DFT results

HSE06 run on TlSnI3 (Cmcm) finished: calculated bandgap energy = 2.01 eV
HSE06 run on ZrTi2O6 (P-31m) finished: calculated bandgap energy = 4.30 eV
HSE06 run on RbNaAl2Te4 (I422) finished: calculated bandgap energy = 2.29 eV
r2SCAN+rVV10 run on Ba2P7Br (P21/m) finished: calculated bandgap energy = 1.71 eV